rhombohedral Rb6US6 [R-3] / r2SCAN+rVV10 / nearest neighbours (U–S): 2.60 Å / nearest neighbours (Rb–S): 3.18 Å
monoclinic BaPd2Sn2 [P21/m] / r²SCAN / nearest neighbours (Pd–Sn): 2.68 Å / nearest neighbours (Ba–Pd): 3.26 Å
tetragonal Eu2HI2F [P-4m2] / r2SCAN+rVV10 / nearest neighbours (Eu–F): 2.47 Å / nearest neighbours (Eu–H): 2.47 Å / nearest neighbours (Eu–I): 3.34 Å
monoclinic ScAg8In2 [C2/m] / r²SCAN / nearest neighbours (Ag–In): 2.87 Å / nearest neighbours (Ag–Ag): 2.88 Å / nearest neighbours (Sc–Ag): 2.91 Å
tetragonal Hf2WPd [P4/mmm] / r²SCAN / nearest neighbours (Hf–W): 2.84 Å / nearest neighbours (Hf–Pd): 2.90 Å
monoclinic Ba6RhI3Br2 [C2/m] / r2SCAN+rVV10 / nearest neighbours (Ba–Rh): 3.02 Å / nearest neighbours (Ba–Br): 3.37 Å / nearest neighbours (Ba–I): 3.54 Å
tetragonal Rh2VAl [P4/mmm] / r²SCAN / nearest neighbours (Rh–Al): 2.57 Å / nearest neighbours (Rh–V): 2.65 Å
tetragonal Ni3IrPt4 [I4/mmm] / r²SCAN / nearest neighbours (Ni–Pt): 2.62 Å / nearest neighbours (Ir–Pt): 2.70 Å